[ωB97M-V/C-PCM//B3LYP-D4] the aqueous cleavage of the Si-O bond of Si(CH3)2(OH)-OSiH3 (a cluster model of a low-k organosilicate) by water (helped by H3PO4), 3 further explicit waters, etchant at 1 mol/L, associative path (remark: this method missed its lab check): Gibbs free energy of the reactant complex relative to the separated reactants at 25 °C = 28.2 kJ mol⁻¹, free energy of TS1 with respect to the isolated reactants at 25 °C (Si–O formation with 2 H transfers) = 107.0 kJ mol⁻¹, G_rel of the intermediate (adduct, 25 °C, separated reactants as reference) = 104.7 kJ mol⁻¹, ΔG(separated reactants → TS2) for Si–O bond cleavage with transfer of hydrogen at 25 °C = 104.0 kJ mol⁻¹, product-complex free energy at 25 °C, referenced to the free reactants = 20.9 kJ mol⁻¹
[r2SCAN+rVV10] a single C adatom on Ag(111) (remark: this method missed its lab check on barriers): lowest hopping diffusion barrier = 0.164 eV
[r2SCAN+rVV10] amorphous SiO2 with 4.1 OH per nm², band of the antisymmetric Hf-Cl stretch of Cl bonded to Hf (one mode per cell) at the reacting site before the step O-H* + O-HfCl3* → (O)2HfCl2* + HCl (earlier: HfCl4 binds at O-H and loses Cl as HCl), 1.5 nm² cell (remark: such values missed their lab check in r2SCAN+rVV10; one small patch, and a learned potential made the glass; less sure, as it couples to atoms that were held): harm. freq. = 328 cm⁻¹, harmonic frequency with H replaced by D = 323 cm⁻¹
[r2SCAN+rVV10] clean W(110), reaction [C2H5S]* + Hf(NMe2)4 → NMe2* + [C2H5S]Hf(NMe2)3 (Hf(NMe2)4 = tetrakis(dimethylamido)hafnium) at a full inhibitor layer of ethanethiol (bound by EtSH → C2H5S* + ½ H2; 6.1 per nm²), less one molecule per cell,, 1.48 nm² cell (remark: not checked against measurements; from a constrained structure, not a true saddle): ΔE_TS (vs. separated reactants) = 1.32 eV, E_TS − E_IS, with the adsorbed state as initial state (IS) = 2.02 eV
[r2SCAN+rVV10] Co monomer on monolayer WSe2: shortest distance to an Se atom at the transition state of the lowest-barrier hop = 2.45 Å, perpendicular height at the transition state for the most favourable hop, referenced to the clean surface's highest atom = 1.83 Å, Bader charge at the transition state of the lowest-barrier hop = 0.26 e, abs(m_s) of the adatom from Hirshfeld partitioning, saddle point of the lowest-barrier hop = 2.50 Bohr magnetons
[rev-vdW-DF2 on r2SCAN+rVV10 geometries] amorphous silicon oxycarbide with 9% C and no H (modelled as Si42C10O64), reaction Si-C + H2O → Si-OH + H-C of one molecule with one Si-C bond, at one 1.89 Å bond picked as typical, with the attacked Si bonded to 3 O and 1 C, and the leaving C to 4 Si at angles of 107°, 114° and 117° to the bond (remark: barely checked against measurements; the glass is a bond-switching model; probably about 0.2 eV too low, to judge by coupled cluster on molecules): ΔE‡ (relative to the separated gas molecule and glass) = 2.45 eV, transition-state energy above the molecule's lowest state beside the bond = 2.48 eV
[r2SCAN-D4//ωB97X-D3(BJ)] gas-phase electron-impact dissociative ionization e + CHFBrI → CHBrI⁺ + F + 2e: thermochemical threshold at 0 K = 12.35 eV
[HSE06] an O vacancy with added N near the interface of amorphous Al2O3 on amorphous InGaZnO4, 6.4 Å into the amorphous InGaZnO4 from interface 1 (remark: one site in one model; its depth differs with its charge): net spin magnetic moment in charge state +1 = 0.00 Bohr magnetons, d(N–O), shortest bond of the N atom, q = +1 = 1.45 Å, q_IAO(N), charge state +1 = -0.68 e